{"formula": "amorphous Al2O3 with a surface OH density of 7.2 nm⁻²", "case": "Pt atom (in a molecule with no bond to the surface; bonded to 8 C) of intact adsorbed Pt(MeCp)Me3, coverage 0.90 per nm²", "xc": "HSE06 ΔSCF on r2SCAN+rVV10 geometries", "remark": "its lab check passed, but had no case like this; one small patch, and a learned potential made the glass; the surface is metastable, as it has a lower form; its calibration, in a metal, may not carry over; less sure for a transition metal in a compound", "binding energy E_b of the platinum 4f7/2 level with respect to the vacuum level of the surface without adsorbates (calibrated to one measured line) [eV]": 78.39}
{"formula": "pristine Pt(111)", "case": "surface Pt atom (bonded to 9 Pt, and to N of the adsorbate; 0.1 Å above the adsorbate-free surface's top heavy atom) beside reacted N2O (split into N2 (on Pt) and O (on Pt)), coverage 0.94 per nm²", "xc": "r2SCAN ΔSCF on r2SCAN+rVV10 geometries", "remark": "other products may be lower", "Pt 4f7/2 BE (vs. E_F, one-point calibration to experiment) [eV]": 71.58, "XPS chemical shift of Pt 4f7/2 from the substrate component [eV]": 0.51, "initial-state part of BE(Pt 4f7/2) − BE(substrate Pt 4f7/2) [eV]": 0.38, "final-state (screening) contribution to the Pt 4f7/2 binding energy shift from the substrate line [eV]": 0.13}